Calculated properties

| Crystal | Space group | Case | Method | Remark | HSE06 hole effective mass along the heaviest direction [mₑ] |
|---|---|---|---|---|---|
| Sr5Cd3Sb3F7 | #129 | carriers: holes | HSE06 | or more | 50 |